Calculated properties

Calculations on a surface Ti atom (bonded to 5 N, and to O of the adsorbate; 0.1 Å below the adsorbate-free surface's top heavy atom) beside intact adsorbed AlMe2(OiPr) on bare, unpassivated (100) TiN (adsorbed at a surface density of 0.86 × 10¹⁴ per cm²) with r2SCAN+rVV10 yield a shortest Ti-N bond distance of 2.03 Å, a maximum Ti–N bond length of 2.24 Å and a length of the Ti-O bond to the adsorbed species of 2.10 Å.